Computed values

formula, case, theory, "four-phonon contribution to the total scattering rate of heat-carrying phonons at 300 K (BTE, r2SCAN+U) [%]", "thermal-conductivity-weighted median phonon mean free path Λ50 at 300 K (Boltzmann transport, r2SCAN with Hubbard U) [nm]"
2H delafossite CuCrO₂, "temperature: 300, grain: 1000", r2SCAN+U, 13.1, 132.9